Computed values

crystal & symmetry & system & method & result \\
\hline
AuBe5-type Cu5Lu & - & (110) surface, terminated by a half layer of Cu, with LuCu3 beneath & DFT-r2SCAN & surface relaxation Δz of the outer Cu atoms (relative to the slab center, outward positive) -0.10 Å \\
Al20Ti2La & Fd-3m & (110) surface, terminated by 1.5 Al (out of 5 Al), with a half layer of TiAl, 2 Al, 3.5 Al (out of 5 Al) and LaTiAl5 beneath & DFT-r2SCAN & surface relaxation Δz of the outer Al atoms (relative to the slab center, outward positive) -0.20 Å \\
Zn3ZrMg & Cmcm & (021) surface, terminated by Zn (out of ZrZn), with Zr (out of ZrZn) and Zn beneath & DFT-r2SCAN & surface relaxation Δz of the outer Zn atoms (relative to the slab center, outward positive) 0.12 Å \\
Magnéli phase V5O9 & P-1 & (10-1) surface, ending in O over O, O, O, 2 V and O & DFT-r2SCAN & surface relaxation Δz of the outer O atoms (relative to the slab center, outward positive) 0.00 Å \\
FeLi2Br4 & Cmmm & (010) surface, terminated by a half layer of FeBr2, with Br beneath & r2SCAN+U & surface relaxation Δz of the outer Fe atoms (relative to the slab center, outward positive) -0.22 Å; surface relaxation Δz of the outer Br atoms (relative to the slab center, outward positive) 0.07 Å \\
GaBa2SbS5 & Pnma & (010) surface, Ba-terminated, with S beneath & r2SCAN+rVV10 & surface relaxation Δz of the outer Ba atoms (relative to the slab center, outward positive) -0.39 Å \\
wurtzite InN & - & (11-20) surface, InN-terminated, with InN beneath & DFT-r2SCAN & surface relaxation Δz of the outer In atoms (relative to the slab center, outward positive) -0.19 Å; surface relaxation Δz of the outer N atoms (relative to the slab center, outward positive) 0.03 Å \\
HgCs & P-1 & (010) surface, Hg-terminated, with Cs beneath & DFT-r2SCAN & surface relaxation Δz of the outer Hg atoms (relative to the slab center, outward positive) -0.35 Å \\
CoPd7 & I4/mmm & (101) surface, ending in half a plane of Co over Pd & DFT-r2SCAN & surface relaxation Δz of the outer Co atoms (relative to the slab center, outward positive) -0.31 Å \\
In3Rh & P4_2/mnm & (001) surface, In-terminated, with RhIn beneath & DFT-r2SCAN & surface relaxation Δz of the outer In atoms (relative to the slab center, outward positive) -0.07 Å \\
KAuI4O12 & C2 & (100) surface, terminated by a half layer of O, with a half layer of O and I beneath & DFT-r2SCAN & surface relaxation Δz of the outer O atoms (relative to the slab center, outward positive) 0.11 Å \\
ScRh3B & Pm-3m & (110) surface, ending in half a plane of Rh over ScRhB & DFT-r2SCAN & surface relaxation Δz of the outer Rh atoms (relative to the slab center, outward positive) -0.19 Å \\
Hf6C5O & C2/m & (001) surface, ending in half a plane of C2O over 3 Hf & DFT-r2SCAN & surface relaxation Δz of the outer O atoms (relative to the slab center, outward positive) -0.35 Å; surface relaxation Δz of the outer C atoms (relative to the slab center, outward positive) -0.28 Å \\
ScWN3 & R3c & (11-20) surface, ending in half a plane of N over half a plane of N and N & DFT-r2SCAN & surface relaxation Δz of the outer N atoms (relative to the slab center, outward positive) -0.55 Å \\
TiPtAl & P63/mmc & (10-10) surface, ending in PtAl over 2 Ti & DFT-r2SCAN & surface relaxation Δz of the outer Pt atoms (relative to the slab center, outward positive) -0.14 Å; surface relaxation Δz of the outer Al atoms (relative to the slab center, outward positive) 0.05 Å \\
Ba4Zr3O10 & I4/mmm & (001) surface, ending in O over Ba & DFT-r2SCAN & surface relaxation Δz of the outer O atoms (relative to the slab center, outward positive) -0.03 Å \\
gamma-CoV2O6 & P-1 & (110) surface, ending in O over half a plane of O, O, V and V2O2 & r2SCAN+U & surface relaxation Δz of the outer O atoms (relative to the slab center, outward positive) 0.00 Å \\
Bi2HoO4Br & P4/mmm & (102) surface, O-terminated, with O and Bi beneath & DFT-r2SCAN & surface relaxation Δz of the outer O atoms (relative to the slab center, outward positive) -0.27 Å \\
ULiN2 & I4_1/amd & (103) surface, Li-terminated, with a half layer of N and N beneath & DFT-r2SCAN & surface relaxation Δz of the outer Li atoms (relative to the slab center, outward positive) -0.49 Å \\
Hf3Si & I4/mmm & (112) surface, ending in Hf3Si over Hf3Si & DFT-r2SCAN & surface relaxation Δz of the outer Si atoms (relative to the slab center, outward positive) -0.03 Å; surface relaxation Δz of the outer Hf atoms (relative to the slab center, outward positive) -0.08 Å \\
Ag2Y & I4/mmm & (001) surface, Ag-terminated, with Y beneath & DFT-r2SCAN & surface relaxation Δz of the outer Ag atoms (relative to the slab center, outward positive) 0.03 Å \\
RuPuB2 & Pnma & (100) surface, Ru-terminated, with 2 B beneath & DFT-r2SCAN & surface relaxation Δz of the outer Ru atoms (relative to the slab center, outward positive) -0.20 Å \\
RuSbAs & Pmn2_1 & (100) surface, terminated by a half layer of RuSbAs, with RuSbAs beneath & DFT-r2SCAN & surface relaxation Δz of the outer Ru atoms (relative to the slab center, outward positive) -0.12 Å; surface relaxation Δz of the outer Sb atoms (relative to the slab center, outward positive) 0.07 Å; surface relaxation Δz of the outer As atoms (relative to the slab center, outward positive) -0.12 Å \\
alpha-PbO2-type TiO2 & - & (001) surface, O-terminated, with Ti beneath & DFT-r2SCAN & surface relaxation Δz of the outer O atoms (relative to the slab center, outward positive) -0.04 Å \\
Cs3YbS3O12 & Cc & (010) surface, terminated by Cs (out of CsO), with O (out of CsO) and Cs beneath & DFT-r2SCAN & surface relaxation Δz of the outer Cs atoms (relative to the slab center, outward positive) -0.25 Å \\
Zn2SiO4-III & Pnma & (011) surface, O-terminated, with Zn, O and ZnO beneath & DFT-r2SCAN & surface relaxation Δz of the outer O atoms (relative to the slab center, outward positive) 0.01 Å \\
Y3Pd20P6 & Fm-3m & (111) surface, ending in 3 Pd over 3 Pd and 3 P & DFT-r2SCAN & surface relaxation Δz of the outer Pd atoms (relative to the slab center, outward positive) -0.22 Å \\
MnBi2Cs2S5 & Pnma & (101) surface, S-terminated, with Mn beneath & r2SCAN+rVV10 & surface relaxation Δz of the outer S atoms (relative to the slab center, outward positive) 0.02 Å \\
MnLaSi & P4/nmm & (001) surface, La-terminated, with Si beneath & DFT-r2SCAN & surface relaxation Δz of the outer La atoms (relative to the slab center, outward positive) -0.07 Å \\
orthorhombic CaZrO3 & Pnma & (100) surface, ending in 2 O over CaO & DFT-r2SCAN & surface relaxation Δz of the outer O atoms (relative to the slab center, outward positive) -0.29 Å \\
BaPt & P63/mmc & (0001) surface, ending in half a plane of Pt over Ba & DFT-r2SCAN & surface relaxation Δz of the outer Pt atoms (relative to the slab center, outward positive) -0.30 Å \\
Zr3CN2 & P-3m1 & (0001) surface, ending in half a plane of Zr over N & DFT-r2SCAN & surface relaxation Δz of the outer Zr atoms (relative to the slab center, outward positive) -0.26 Å \\